At the PET-OMat-S (machine-learned potential) level, the Zn4MgS5(100) surface [No. 44] (thickness t = 3.8 Å) shows a surface energy of 0.3 J/m2.

According to PBEsol, the (110) surface of β-Sn [I41/amd] (8.2 Å film) has a surface energy of 0.7 J/m2. Experiment gives Sn (I41/amd) a mean surface energy of 0.685 J/m² (solid-vapour, at the melting point).

According to PET-OMat-S (machine-learned potential), the NbNaO3(11-20) surface [No. 161] (thickness t = 8.2 Å) has a surface energy of 0.8 J/m2.

At the EAM (force field) level, the MoW(001) surface [No. 11] (thickness t = 10.3 Å) shows a surface energy of 3.1 J/m2.